{"formula": "amorphous SiO2 with 4.1 OH groups/nm²", "case": "surface O atom (bonded to Si, and to Hf of the adsorbate; 0.6 Å below the adsorbate-free surface's top heavy atom) beside reacted HfCp(NMe2)3 (turned into C11H24HfN3 (with H from the slab, on O)), adsorbate coverage of 0.69 per nm²", "xc": "PBEsol ΔSCF on r2SCAN+rVV10 geometries", "remark": "its lab check passed, but had no case like this; one small patch, and a learned potential made the glass; the surface is metastable, as it has a lower form; other products may be lower", "oxygen 1s ionisation energy referred to the adsorbate-free surface's vacuum level after calibration against a single measured line [eV]": 536.33, "O 1s core-level shift with respect to the substrate line [eV]": -1.83}
{"formula": "low-density non-crystalline InGaZnO4 (mass density 5.24 g/cm³)", "case": "O atom (bonded to 1 In, 1 Ga and 1 Zn; 3.82 Å from the defect) at interstitial H (charge +1; as a hydroxyl; nearest metals Ga at 2.4 Å, Zn at 2.7 Å, Zn at 2.9 Å, Zn at 2.9 Å and Ga at 3.1 Å)", "xc": "HSE06 on r2SCAN geometries", "remark": "such values missed their lab check; a learned potential made the glass", "¹⁷O quadrupole coupling constant (C_Q) [MHz]": 5.69}
{"formula": "clean Ru(0001) surface", "case": "C atom (bonded to N and 3 C) of intact adsorbed tBuNH2, adsorbate coverage of 0.99 per nm²", "xc": "r2SCAN ΔSCF on r2SCAN+rVV10 geometries", "remark": "not checked against measurements", "core-level C 1s binding-energy shift (relative to C bonded to N and 3 C in gaseous tBuNH2, after adding the adsorbate-free surface's work function) [eV]": -0.03, "initial-state part of the C 1s shift (relative to C bonded to N and 3 C in gaseous tBuNH2, after adding the adsorbate-free surface's work function) [eV]": 2.03, "final-state (screening) part of the C 1s shift (relative to C bonded to N and 3 C in gaseous tBuNH2, after adding the adsorbate-free surface's work function) [eV]": -2.06}
{"formula": "imidazole adsorbed on Si(100)-(2×1), with one Cl on each dimer atom", "case": "adsorbed as the whole molecule, 0.85 per square nanometre", "xc": "r2SCAN+rVV10", "remark": "a bond of the surface opens", "distortion energy of the surface on adsorption [eV]": 2.64, "deformation energy of the adsorbate [eV]": 0.12, "adsorbate-slab interaction energy, excluding deformation energies [eV]": -3.27, "ΔEc,nl on adsorption (nonlocal dispersion term) [eV]": -0.43}
{"formula": "the gas-phase ligand exchange HfF4 + Si2H6 → HfHF3 + SiH3SiH2F", "xc": "ωB97M-V//ωB97X-D3(BJ)", "Eckart tunneling correction factor for the highest transition state at 100 °C": 1, "Eckart tunneling correction factor for the highest transition state at 200 °C": 1, "Eckart tunneling correction factor for the highest transition state at 300 °C": 1, "Eckart tunneling correction factor for the highest transition state at 400 °C": 1}
{"formula": "clean W(110) surface", "case": "tetrakis(ethylmethylamido)hafnium adsorbed on a full inhibitor layer of aniline (bound by aniline → C6H6N* + ½ H2; 2.0 per nm²), less one molecule per cell,, simulation cell cross-section 1.48 nm²", "xc": "transition-state theory on rev-vdW-DF2//r2SCAN+rVV10", "remark": "not checked against measurements; with estimated vibrations", "Arrhenius E_des for intact molecular desorption at 250 °C [eV]": 1.65, "log10 k_des (k_des in s⁻¹) for desorption of the intact molecule at 150 °C": 4.4, "log10 k_des (k_des in s⁻¹) for desorption of the intact molecule at 250 °C": 8.2, "log10 k_des (k_des in s⁻¹) for desorption of the intact molecule at 350 °C": 10.8}
{"formula": "Pca2_1 HfO2 (101) slab in vacuum (16 cation layers)", "case": "polar axis: c, adsorbates: none, face labels: as-cut polarization", "xc": "PBEsol on r2SCAN+rVV10 geometries", "remark": "not checked against measurements; the film left that phase as it relaxed, and what it became depends on the search; the phase may yet survive in DFT; a lower form may have been missed", "surface excess energy per unit area relative to the parent crystal, averaged over both sides [J/m2]": 2.052, "total energy relative to the bulk m-phase (P21/c) [meV per cation]": 351.4, "vacuum-level shift on going from the negatively to the positively polarised face [eV]": -0.22}
{"formula": "clean Mo(110) surface", "case": "reaction [C4H7O]* + Ru(EtCp)2 → EtCp* + [C4H7O]Ru(EtCp)* (Ru(EtCp)2 = bis(ethylcyclopentadienyl)ruthenium) at a full inhibitor layer of butanal (bound by butanal → C4H7O* + ½ H2; 5.9 per nm²), less one molecule per cell,, lateral cell area 1.54 nm², under 10 Pa of gas", "xc": "transition-state theory on r2SCAN+rVV10", "remark": "not checked against measurements; from a constrained structure, not a true saddle; the final products' energy is unknown; with estimated vibrations", "log10 of the net rate per site in s⁻¹ at 150 °C, for this reaction in the absence of competing ones": -65.2, "log10 of the net rate per site in s⁻¹ at 250 °C, for this reaction in the absence of competing ones": -53.0, "log10 of the net rate per site in s⁻¹ at 350 °C, for this reaction in the absence of competing ones": -44.7}
{"formula": "amorphous In-Ga-Zn oxide (In:Ga:Zn = 1:3:6)", "case": "Zn atom (bonded to 4 O; 2.76 Å from the defect) at an O vacancy holding two H (charge 0; as two H on metals; the missing O was bonded to 1 Ga and 3 Zn; nearest metals Zn at 2.0 Å, Zn at 2.1 Å, Ga at 2.6 Å, Zn at 2.8 Å and Zn at 3.3 Å)", "xc": "LAK on r2SCAN geometries", "remark": "such values missed their lab check; a learned potential made the glass", "⁶⁷Zn NQCC (C_Q) [MHz]": 20.2}
{"formula": "gaseous NO2", "case": "name: nitrogen dioxide", "xc": "binary-encounter-Bethe (BEB) theory on Hartree-Fock orbitals with an ωB97M-V threshold", "remark": "not checked against measurements", "total electron-impact ionization cross section at 12 eV [Å²]": 0.0287, "total electron-impact ionization cross section at 15 eV [Å²]": 0.225, "total electron-impact ionization cross section at 20 eV [Å²]": 0.711, "total electron-impact ionization cross section at 30 eV [Å²]": 1.85, "total electron-impact ionization cross section at 50 eV [Å²]": 3.17, "total electron-impact ionization cross section at 70 eV [Å²]": 3.73}
{"formula": "gaseous ScCl", "case": "name: scandium monochloride", "xc": "r2SCAN-D4//ωB97X-D3(BJ)", "remark": "a ground state's spin is unsure", "singlet-to-triplet electronic energy change [eV]": -0.06}
{"formula": "cubic Rh", "sg": "Fm-3m, cubic", "case": "W on a lattice site (W_Rh)", "xc": "PBEsol on r2SCAN geometries", "remark": "not checked against measurements", "W defect formation energy (reference: elemental bulk W) [eV]": -1.10}
{"formula": "gaseous Ti(MeCp)Cl3⁺", "case": "doublet, cation of: trichloro(methylcyclopentadienyl)titanium", "xc": "ωB97X-D3(BJ)", "energy of zero-point vibrations [eV]": 3.155}
{"formula": "5-layer stack of WS2 in AbA BcB CbC BcB CaC stacking", "case": "stacking sequence read from the bottom up, capital letters denote anions", "xc": "r2SCAN+rVV10", "remark": "not checked against measurements", "calculated energy gap [eV]": 1.2}
{"formula": "dicobalt hexacarbonyl tert-butylacetylene adsorbed on AlN(0001), with NH2 on three in four of the top Al atoms and NH3 on the rest", "case": "coverage 1.00 per nm², intact", "xc": "ωB97M-V//r2SCAN+rVV10", "remark": "not checked against measurements; the slab has an unscreened polarization field", "adsorption energy, defined as E(adsorbate/surface) − E(surface) − E(free adsorbate) [eV]": -1.00}
{"formula": "the gas-phase dissociative ionization e⁻ + Rh(Me-amd)(C2H4) → Rh(C2H4)⁺ + Me-amd + 2 e⁻", "case": "Me-amd: N,N'-dimethylacetamidinato", "xc": "r2SCAN-D4//ωB97X-D3(BJ)", "remark": "not checked against measurements", "thermodynamic threshold energy at 0 K [eV]": 10.33}